| Formula | Space group | Case | Functional | Remark | Result |
|---|---|---|---|---|---|
| Cr3Fe | Cmcm | -2.4% biaxial strain in the (001) plane, other dimensions held | DFT (PBEsol) | - | spin polarization around the Fermi energy 46.48 %; largest single-site spin moment (m$_{max}$) 0.942 μ_B; strain energy 27.05 meV/atom; mean biaxial stress (tension positive) -17.14 GPa |
| trigonal NiTi | P31m | uniaxial strain ∥ [0001]: +2% | r2SCAN meta-GGA | - | spin polarization around the Fermi energy 21.59 %; largest single-site spin moment (m$_{max}$) 0.334 μ_B |
| Sc3CoPt2 | P4/mmm | -1.5% biaxial strain in the (001) plane | OFR2 | doubtful | spin polarization around the Fermi energy 1.16 %; largest single-site spin moment (m$_{max}$) 0.975 μ_B |
| trigonal HfVTi$_{3}$S$_{10}$ | P3m1 | - | r2SCAN+D3(BJ) | - | spin polarization around the Fermi energy 54.64 %; largest single-site spin moment (m$_{max}$) 1.261 μ_B |
| CeSF | P4/nmm | +1.5% biaxial strain in the (001) plane | r2SCAN meta-GGA | - | spin polarization around the Fermi energy 98.60 %; largest single-site spin moment (m$_{max}$) 0.953 μ_B |
| cubic Fe$_{2}$Pt | Fd$\bar{3}$m | ferromagnetic alignment | r2SCAN meta-GGA | doubtful | spin polarization around the Fermi energy -48.90 % |
| cubic CoPt$_{7}$ | Fm$\bar{3}$m | -1% (001) biaxial strain | r2SCAN meta-GGA | - | spin polarization around the Fermi energy -15.24 %; largest single-site spin moment (m$_{max}$) 2.358 μ_B; μ$_{orb}$ of the most magnetic element 0.041 μ_B; strain energy 3.010 meV/atom; mean biaxial stress (tension positive) -3.317 GPa |
| NdAuAl | P-62m | on the lattice of NdCuAl | r2SCAN meta-GGA | - | spin polarization around the Fermi energy 59.81 %; largest single-site spin moment (m$_{max}$) 2.841 μ_B |
| Y2Co5P2 | P4/mmm | - | r2SCAN+rVV10 | - | spin polarization around the Fermi energy 8.10 %; largest single-site spin moment (m$_{max}$) 1.371 μ_B |
| tetragonal Pr$_{2}$Fe$_{2}$O$_{3}$Se$_{2}$ | I4/mmm | -1.5% (001) biaxial strain | DFT (PBEsol) | - | spin polarization around the Fermi energy 69.26 %; largest single-site spin moment (m$_{max}$) 2.592 μ_B; strain energy 3.018 meV/atom; mean biaxial stress (tension positive) -2.401 GPa |
| tetragonal USb$_{2}$ | P4/nmm | - | OFR2 | not the ground state; doubtful: differences from other cells or methods may come from unequal k-meshes, smearings or other settings | spin polarization around the Fermi energy 78.69 % |
| FeNb2TeS5 | Cm | - | r2SCAN meta-GGA | doubtful | spin polarization around the Fermi energy -29.36 % |
| tetragonal SrEu$_{4}$Ag$_{5}$ | P4/mmm | at the lattice parameters of SrCa$_{4}$Ag$_{5}$ | DFT (PBEsol) | - | spin polarization around the Fermi energy 49.07 %; shear modulus (VRH average) 20.12 GPa; Young's modulus E in the Hill approximation 53.28 GPa; c$_{11}$ 67.40 GPa; c$_{12}$ 42.82 GPa; c$_{13}$ 42.17 GPa |
| trigonal VTiMoS$_{6}$ | P3m1 | - | rVV10 | - | spin polarization around the Fermi energy -32.62 %; largest single-site spin moment (m$_{max}$) 0.822 μ_B |
| monoclinic In$_{3}$TiCu$_{2}$O$_{6}$ | C2/m | - | r2SCAN meta-GGA | doubtful | spin polarization around the Fermi energy 9.01 % |
| Mn2Ni3 | R-3m | -2.4% biaxial strain in the (10-10) plane | DFT (PBEsol) | - | spin polarization around the Fermi energy -27.82 %; mean biaxial stress (tension positive) -12.28 GPa |